{"formula": "Cs2LiAlCl6", "sg": "P-3m1", "xc": "r2SCAN", "hole eff. mass (directional harmonic avg.) [m0]": 2.214}
{"formula": "rhombohedral gallia", "sg": "R3m, #160", "case": "at the lattice parameters of Al2O3", "experimental value": "unstrained Ga2O3 (β, C2/m): band gap 5.0 eV", "xc": "DD-RSH-CAM", "calculated band gap [eV]": 6.63}
{"formula": "HfCo2B2", "sg": "I4/mmm", "xc": "WC", "formation energy from the elements [eV per atom]": -0.74}
{"formula": "MgCu4Tl", "sg": "F-43m", "xc": "SG4", "mean atomic volume [Å³ per atom]": 14.4}
{"formula": "rhombohedral Zn3Mg2S3Te2", "sg": "R3m, #160", "xc": "PET-OMAD-S (machine-learned potential)", "G_H [GPa]": 18.05, "VRH-averaged elastic modulus E [GPa]": 48.67, "elastic constant C11 [GPa]": 80.87, "elastic constant C12 [GPa]": 40.25, "elastic constant C13 [GPa]": 35.05, "elastic constant C33 [GPa]": 98.53}
{"formula": "rhombohedral NiRu", "sg": "R-3m, #166", "xc": "LDA", "mean atomic volume [Å³ per atom]": 11.8}
{"formula": "monoclinic CdZnK2STe2", "sg": "Cm, #8", "xc": "PBEsol+D3(BJ)", "mean atomic volume [Å³ per atom]": 28.5}
{"formula": "orthorhombic Ni2SeO", "sg": "Fmmm, #69", "xc": "AM05", "formation energy from the elements [eV per atom]": -0.13}
{"formula": "hexagonal Ga2PdNiTi2", "sg": "P-6m2, #187", "case": "pressure: 12 GPa", "xc": "HSE06", "calculated band gap [eV]": 0.00}
{"formula": "trigonal germanium monosulfide", "sg": "P3m1, #156", "case": "biaxial ε_∥ = +1%, (0001) plane", "xc": "LDA", "remark": "doubtful: it relaxed to a cell whose proportions differ from the given one's by over 8%", "strain energy [meV atom⁻¹]": 1.307, "average in-plane stress (tensile positive) [GPa]": 1.017}
{"formula": "cubic RhPtFeGe", "sg": "F-43m, #216", "xc": "r2SCAN", "density of electronic states g(E) within roughly 0.2 eV on either side of the Fermi level [states/eV per atom]": 1.029, "Fermi-surface average of v_F [10⁵ m/s]": 2.978, "spin polarization near E_F [%]": -33.22, "highest spin magnetic moment among all atomic sites [Bohr magnetons]": 3.223}
{"formula": "orthorhombic CuIrTi", "sg": "Cmcm, #63", "xc": "AM05", "remark": "doubtful: it includes the strain energy of another functional's geometry", "formation energy from the elements [eV per atom]": -0.48}
{"formula": "cubic AuSc2Ga", "sg": "Fm-3m, #225", "xc": "HSE06", "formation energy from the elements [eV per atom]": -0.75}
{"formula": "PbSi3CGe3", "sg": "Pmm2", "xc": "HSE06", "remark": "doubtful", "calculated minimum vertical band gap [eV]": 0.623}
{"formula": "LiInS2", "sg": "I41/amd", "xc": "LDA", "remark": "doubtful: it includes the strain energy of another functional's geometry", "formation energy from the elements [eV per atom]": -0.98}
{"formula": "tetragonal magnesium selenide", "sg": "P42/mnm, #136", "case": "biaxial ε_∥ = +1.6%, (100) plane", "experimental value": "unstrained MgSe (phase not stated): refractive index 2.44 (at 589 nm); unstrained MgSe (rock-salt, Fm-3m): electronic permittivity 5.95", "xc": "r2SCAN", "lowest optical-branch frequency at the BZ center (negative for an imaginary mode) [cm-1]": 32.21, "direction-averaged optical dielectric constant": 4.114, "directionally averaged long-wavelength refractive index": 2.028}